First-principles data

Within r²SCAN, monoclinic AlCa2Sn [No. 11] is found to have an interband contribution to ε2 at 0.5 eV of 3.9, an interband contribution to ε2 at 0.75 eV of 5.1, an interband contribution to ε2 at 1 eV of 9.5, an interband contribution to ε2 at 1.25 eV of 13, an interband contribution to ε2 at 1.5 eV of 17 and an interband contribution to ε2 at 2 eV of 16.

Within r²SCAN, hexagonal AgAl3Sc3Sn2 [No. 189] is found to have an interband contribution to ε2 at 3 eV of 16 and an interband contribution to ε2 at 5 eV of 9.1.

Within r²SCAN, monoclinic CP2Sc6Se3 [No. 12] is found to have an interband contribution to ε2 at 3 eV of 8.9 and an interband contribution to ε2 at 5 eV of 9.9.

hexagonal AlHf6Sn2 [No. 189] was studied in r²SCAN, where its interband contribution to ε2 at 3 eV equals 11 and its interband contribution to ε2 at 5 eV equals 9.3.

Within r²SCAN, Ag5Au2In [Pbam] is found to have an interband contribution to ε2 at 0.5 eV of 107, an interband contribution to ε2 at 0.75 eV of 45, an interband contribution to ε2 at 1 eV of 20, an interband contribution to ε2 at 1.25 eV of 10, an interband contribution to ε2 at 1.5 eV of 5.8 and an interband contribution to ε2 at 2 eV of 7.8.

Within r²SCAN, tetragonal Fe2IrW [No. 119] is found to have an interband contribution to ε2 at 0.5 eV of 52, an interband contribution to ε2 at 0.75 eV of 46, an interband contribution to ε2 at 1 eV of 42, an interband contribution to ε2 at 1.25 eV of 36, an interband contribution to ε2 at 1.5 eV of 30 and an interband contribution to ε2 at 2 eV of 30.

rhombohedral AgAlBa2 [No. 160] was studied in r²SCAN+rVV10, where its interband contribution to ε2 at 0.5 eV equals 49, its interband contribution to ε2 at 0.75 eV equals 32, its interband contribution to ε2 at 1 eV equals 34, its interband contribution to ε2 at 1.25 eV equals 25, its interband contribution to ε2 at 1.5 eV equals 17 and its interband contribution to ε2 at 2 eV equals 7.5.

RhZn3 [P63/mmc] was studied in r²SCAN, where its interband contribution to ε2 at 3 eV equals 7.1 and its interband contribution to ε2 at 5 eV equals 7.1.

Within r²SCAN, Cs4KMg3F12 [Im-3m] is found to have an interband contribution to ε2 at 0.5 eV of 1.5, an interband contribution to ε2 at 0.75 eV of 0.55, an interband contribution to ε2 at 1 eV of 0.33, an interband contribution to ε2 at 1.25 eV of 0.25, an interband contribution to ε2 at 1.5 eV of 0.14 and an interband contribution to ε2 at 2 eV of 0.02.

tetragonal CaGe6Ni4 [No. 121] was studied in r²SCAN, where its interband contribution to ε2 at 3 eV equals 17 and its interband contribution to ε2 at 5 eV equals 8.9.

Within r²SCAN, Ta3C2 [P-3m1] is found to have an interband contribution to ε2 at 0.5 eV of 32, an interband contribution to ε2 at 0.75 eV of 45, an interband contribution to ε2 at 1 eV of 37, an interband contribution to ε2 at 1.25 eV of 26, an interband contribution to ε2 at 1.5 eV of 26 and an interband contribution to ε2 at 2 eV of 20.

tetragonal Ba2IrNiSi2 [No. 115] was studied in r²SCAN+rVV10, where its interband contribution to ε2 at 0.5 eV equals 33, its interband contribution to ε2 at 0.75 eV equals 35, its interband contribution to ε2 at 1 eV equals 23, its interband contribution to ε2 at 1.25 eV equals 17, its interband contribution to ε2 at 1.5 eV equals 14 and its interband contribution to ε2 at 2 eV equals 13.

Within r²SCAN, Y6Ni2Ga [Immm] is found to have an interband contribution to ε2 at 3 eV of 12 and an interband contribution to ε2 at 5 eV of 5.2.

tetragonal BBaGa2Ir2 [No. 123] was studied in r²SCAN, where its interband contribution to ε2 at 0.5 eV equals 11, its interband contribution to ε2 at 0.75 eV equals 10, its interband contribution to ε2 at 1 eV equals 14, its interband contribution to ε2 at 1.25 eV equals 16, its interband contribution to ε2 at 1.5 eV equals 15 and its interband contribution to ε2 at 2 eV equals 17.

Within r²SCAN, tetragonal AuInPt2 [No. 123] is found to have an interband contribution to ε2 at 3 eV of 12 and an interband contribution to ε2 at 5 eV of 6.6.

tetragonal Ca2Ga3GePd4 [No. 115] was studied in r²SCAN, where its interband contribution to ε2 at 0.5 eV equals 86, its interband contribution to ε2 at 0.75 eV equals 60, its interband contribution to ε2 at 1 eV equals 40, its interband contribution to ε2 at 1.25 eV equals 34, its interband contribution to ε2 at 1.5 eV equals 23 and its interband contribution to ε2 at 2 eV equals 11.

tetragonal AgAu2In [No. 139] was studied in r²SCAN, where its interband contribution to ε2 at 0.5 eV equals 54, its interband contribution to ε2 at 0.75 eV equals 18, its interband contribution to ε2 at 1 eV equals 7.9, its interband contribution to ε2 at 1.25 eV equals 7.3, its interband contribution to ε2 at 1.5 eV equals 13 and its interband contribution to ε2 at 2 eV equals 11.

Ca3GaN [Pm-3m] was studied in r²SCAN, where its interband contribution to ε2 at 3 eV equals 2.6 and its interband contribution to ε2 at 5 eV equals 3.3.

tetragonal CoFeP2Zr [No. 119] was studied in r²SCAN, where its interband contribution to ε2 at 0.5 eV equals 44, its interband contribution to ε2 at 0.75 eV equals 51, its interband contribution to ε2 at 1 eV equals 34, its interband contribution to ε2 at 1.25 eV equals 32, its interband contribution to ε2 at 1.5 eV equals 26 and its interband contribution to ε2 at 2 eV equals 15.

Within r²SCAN, monoclinic Cu5Pt3 [No. 12] is found to have an interband contribution to ε2 at 0.5 eV of 73, an interband contribution to ε2 at 0.75 eV of 38, an interband contribution to ε2 at 1 eV of 29, an interband contribution to ε2 at 1.25 eV of 25, an interband contribution to ε2 at 1.5 eV of 22 and an interband contribution to ε2 at 2 eV of 18.

Within r²SCAN, tetragonal CrMgNO [No. 123] is found to have an interband contribution to ε2 at 0.5 eV of 3.6, an interband contribution to ε2 at 0.75 eV of 2.1, an interband contribution to ε2 at 1 eV of 1.8, an interband contribution to ε2 at 1.25 eV of 2.3, an interband contribution to ε2 at 1.5 eV of 1.8 and an interband contribution to ε2 at 2 eV of 2.1.

tetragonal Ag4Hf [No. 87] was studied in r²SCAN, where its interband contribution to ε2 at 0.5 eV equals 18, its interband contribution to ε2 at 0.75 eV equals 22, its interband contribution to ε2 at 1 eV equals 20, its interband contribution to ε2 at 1.25 eV equals 43, its interband contribution to ε2 at 1.5 eV equals 43 and its interband contribution to ε2 at 2 eV equals 22.

Within r²SCAN, orthorhombic GaPd8Sn2 [No. 71] is found to have an interband contribution to ε2 at 3 eV of 9.2 and an interband contribution to ε2 at 5 eV of 5.9.

orthorhombic Cu2Ir2La3Si4 [No. 71] was studied in r²SCAN, where its interband contribution to ε2 at 0.5 eV equals 40, its interband contribution to ε2 at 0.75 eV equals 24, its interband contribution to ε2 at 1 eV equals 24, its interband contribution to ε2 at 1.25 eV equals 15, its interband contribution to ε2 at 1.5 eV equals 16 and its interband contribution to ε2 at 2 eV equals 15.